r2SCAN+rVV10 run on H-precovered 4H-SiC(0001) surface with bilayer steps, bare only where the reaction needs open sites, reaction B(CH3)3(g) → B(CH3)2* + CH3* (dissociative adsorption) at two neighbouring atoms of a step's edge (bare C and bare C), A = 2.62 nm² per surface cell finished: product-state bond length of the newly formed B–C bond = 1.62 Å, product-state bond length of the newly formed C–C bond = 1.56 Å